DFT results

HSE06 hybrid DFT predicts that BiNi2SnO6 in R3 has a size of the largest magnetic moment inside any nickel atomic sphere of 1.72 μB, a size of the largest magnetic moment inside any oxygen atomic sphere of 0.17 μB and a size of the largest magnetic moment inside any bismuth atomic sphere of 0.10 μB.

HSE06 hybrid DFT gives CaMoO3 in C2/c a size of the largest magnetic moment inside any molybdenum atomic sphere of 1.48 μB.